Calculated properties

* ordered InP0.5As0.5(100) surface (space group Pmn21), 4.2 Å film: PBEsol electron affinity (EA) 3.63 eV
* Al2Te3(010) surface (space group Cc), 6.3 Å film: PBEsol electron affinity (EA) 4.29 eV
* layered antiperovskite Na4OI2(100) surface, 11.6 Å film: optB86b-vdW electron affinity (EA) 2.57 eV
* KHSeO3(110) surface (space group P-1), 10.0 Å film: r²SCAN electron affinity (EA) 2.03 eV
* AsSeCl (space group P3m1), freestanding sheet, 1 layer: PBEsol+D3(BJ)+SOC (remark: doubtful) electron affinity (EA) 4.26 eV
* 1T-HfSe2 (space group P-3m1), sheet, 1 layer: LDA+SOC electron affinity (EA) 5.23 eV
* AgCu2PSe4(100) surface (space group I-42m), 8.6 Å film: r²SCAN electron affinity (EA) 4.39 eV
* CuNiSbS3 (space group P212121), (010) surface, 11.1 Å film: HISS electron affinity (EA) 4.49 eV
* BeZn3SeTe3(010) surface (space group Cm), 8.3 Å film: vdW-DF3-opt1 electron affinity (EA) 3.63 eV
* Na2CdTiO4(100) surface (space group I-4), 5.1 Å film: PBEsol electron affinity (EA) 2.69 eV
* CsRbPdSe2 (space group Imm2), (100) surface, 7.6 Å film: HSE06 electron affinity (EA) 1.92 eV
* RuTlF6(11-20) surface (space group R-3m), 11.5 Å film: r²SCAN electron affinity (EA) 7.01 eV
* Ti2FePtSb2(110) surface (space group I-42d), 6.4 Å film: PBEsol electron affinity (EA) 4.30 eV
* Cs2SrZn2Se4 (space group C2/m), (010) surface, 6.3 Å film: PBEsol electron affinity (EA) 2.77 eV
* MgCdHg3S5 (space group R3m), (11-20) surface, 6.2 Å film: HSEsol electron affinity (EA) 4.10 eV
* Hg3ZnS4, (010) film, about 8 Å thick (on the ordered crystal's own axes): PBEsol electron affinity (EA) 4.69 eV
* Ga2AlB2As5(11-20) surface (space group R3m), 3.7 Å film: LDA electron affinity (EA) 4.06 eV
* Mg2CdZn2Se5(100) surface (space group I-4m2), 8.2 Å film: PBEsol electron affinity (EA) 3.93 eV
* SrPtO3(11-20) surface (space group R-3), 11.1 Å film: r²SCAN+D3(BJ) electron affinity (EA) 3.81 eV
* Sb2OS2(100) surface (space group Cmc21), 5.8 Å film: HSE06 (remark: doubtful: the cells may differ in a second way, such as a distortion that only some of them made, so their differences needn't come from the stated change) electron affinity (EA) 4.11 eV
* SbSeO (space group C2), freestanding sheet, 3 layers: PBEsol electron affinity (EA) 3.69 eV
* Cs5CuSb2 (space group R-3m), (11-20) surface, 9.5 Å film: MVS electron affinity (EA) 1.26 eV
* In4GaP4As(100) surface (space group I-4m2), 4.1 Å film: HISS+SOC electron affinity (EA) 3.57 eV
* SrMg2P2O8(10-11) surface (space group P-3), 3.9 Å film: HSE12s electron affinity (EA) 2.06 eV